Eu₅Cr₂O₁₂ (C2/m)
functional: HSE
theoretical VBM–CBM gap: 0.50 eV

Cu₃P₄S₃Br₃ (Pnma)
functional: HSE
theoretical VBM–CBM gap: 2.71 eV

Sb₃NS₃ (P6₃/m)
functional: r²SCAN+rVV10
theoretical VBM–CBM gap: 0.96 eV

double perovskite NaSm₂IrO₆
functional: r²SCAN
remark: 4f levels left out
theoretical VBM–CBM gap: 0.32 eV

CaCu9Ge4 (I4/mcm)
functional: r²SCAN
theoretical VBM–CBM gap: 0.00 eV

C₁₈H₁₄ClF₃O₂ (P2₁)
functional: r²SCAN+rVV10
theoretical VBM–CBM gap: 3.77 eV

Bi4As2S3 (P-3m1)
functional: GW (G0W0 from r²SCAN)
theoretical VBM–CBM gap: 0.91 eV

CeCo(PO₄)₂ (C2/m)
functional: HSE
theoretical VBM–CBM gap: 1.52 eV

Mo3As7 (Im-3m)
functional: HSE
theoretical VBM–CBM gap: 0.00 eV

NaScB₁₄ (Imma)
functional: r²SCAN
theoretical VBM–CBM gap: 0.64 eV

Ba₂CaIr₃O₁₂ (C2/m)
functional: HSE
theoretical VBM–CBM gap: 0.00 eV

zirconium pyrophosphate (Pa3̄)
functional: HSE
theoretical VBM–CBM gap: 6.50 eV

BaB₂H₆ (R3m)
functional: HSE
theoretical VBM–CBM gap: 4.80 eV

KPdAlF₆ (P312)
functional: HSE
theoretical VBM–CBM gap: 4.22 eV

BaCaCuO3 (C2/m)
functional: r²SCAN+U
theoretical VBM–CBM gap: 1.68 eV

ScCoC (P4₂/mmc)
functional: r²SCAN
theoretical VBM–CBM gap: 0.00 eV